Crystal & Case & Method & Remark & Result \\
\hline
S at the Σ13 symmetric tilt grain boundary of bcc Mo with boundary plane (510) and tilt axis [001] & Γ = 1/0.76 atoms/nm² & r2SCAN & not checked against measurements & solute segregation energy at the fracture surface, lowest-energy site of both surfaces, relative to a substitutional site in bulk Mo (negative means attraction to the surface) -5.11 eV \\
interfacial Ru at coincident Mo(110)/TiN(001) & 0.84 nm² of interface per solute atom, surface cell ratio 12:10, relative rotation 26.2°, residual TiN strain -1.9% / -4.1% & r2SCAN & not checked against measurements; an idealized interface, with no sites tried inside the TiN; the fracture surfaces are metastable & free-surface segregation energy in molybdenum, solute on the Mo fracture surface, referenced to a bulk substitutional site (negative if bound) -1.11 eV \\
sulfur at the coincidence-lattice interface of molybdenum (110) with the (0001) face of β-phase Si$_3$N$_4$ & 1.05 nm² of interface per solute atom, surface cell ratio 15:2, relative rotation 19.5°, residual Si$_3$N$_4$ strain 3.6% / 1.5% & r2SCAN & not checked against measurements; an idealized interface, with no sites tried inside the Si3N4; the fracture surfaces are metastable; includes a transfer of charge that parted faces wouldn't have & E$_{seg}$^FS, solute from a bulk substitutional site in Mo to the Si$_3$N$_4$ fracture surface (negative = binding) -3.00 eV \\